[r2SCAN] Ta5Ti3Bi3Ca5O28 (P1): bulk modulus B_0 = 148 GPa
[PBEsol] ZnZr2Si2As2 (P-4m2): net magnetic moment μ = 0.00 Bohr magnetons per atom
[PBEsol] barium indium oxide (BaInO) (Pmma): G = 23 GPa, Young's modulus (Y) = 60 GPa
[HSE06] dysprosium oxide (Dy2O3) (P-3m1) (remark: 4f levels left out): computed direct band gap = 5.95 eV [expt.: Dy2O3 (Ia-3): band gap = 5.0 eV]
[r2SCAN] barium bismuth tin oxide (BaBi4Sn4O15) (Cmc21): bulk modulus B_0 = 85 GPa
[r2SCAN] SrTa2Si4O14 (P21): heat of formation = -3.12 eV per atom
[r2SCAN] barium nickel germanide (BaNi2Ge2) (I4/mmm): bulk modulus B_0 = 62 GPa
[r2SCAN] cadmium hafnium niobium oxide (Cd2HfNbO6) (R-3): volumetric mass density = 6.30 g/cc, energy relative to the most stable decomposition products = 70 meV per atom, cohesion energy = 5.70 eV per atom
[r2SCAN+U] Mg2NiO3 (P63/mmc): bulk modulus B_0 = 179 GPa
[r2SCAN] MgIn2SnN4 (Pmn21): volumetric mass density = 6.03 g/cc, energy relative to the most stable decomposition products = 2 meV per atom, cohesion energy = 3.91 eV per atom
[HSE06] PtGe2O5 (Pnma): heat of formation = -1.28 eV per atom
[optB86b-vdW] rhenium boride (Re2B) (P63/mmc): heat of formation = -0.21 eV per atom